formula  symmetry  case  method  lowest optical phonon at the zone centre (negative if imaginary) [cm⁻¹]
HgBe3S3Se  R3m  +2% uniaxial strain along [11-20], other dimensions held  DFT (PBEsol)  36.99
AlCOSc  R$\bar{3}$m  -  DFT (PBEsol)  129.9